Within PET-MAD-S 1.6 (machine-learned potential), the (10-10) surface of C14 Laves phase CaLi2 in P63/mmc (15.9 Å film) is found to have a surface energy of 0.5 J/m^2.